{"compound": "intermetallic HfPdNiAl", "space_group": "P6_3mc", "method": "OFR2", "density of states within about 0.2 eV of the Fermi energy [states/eV per atom]": 0.584}
{"compound": "ZnCd4SSe4", "space_group": "Imm2", "method": "PBEsol", "cell volume per atom [Å^3/atom]": 26.3}
{"compound": "VMnP2O8F2", "space_group": "P-1", "system": "neutral missing oxygen atom (site 2 of 4), 28-atom cell", "method": "r2SCAN", "total spin moment per cell [μB]": 10, "maximum local spin moment [μB]": 3.426}
{"compound": "MgBaNa2P2O8", "space_group": "P-3", "system": "antimony atom occupying a phosphorus lattice site, 12.5% Sb", "method": "DD-RSH-CAM", "theoretical max. energy gap near EF [eV]": 8.421, "theoretical E_gap (HOMO-LUMO) [eV]": 8.421}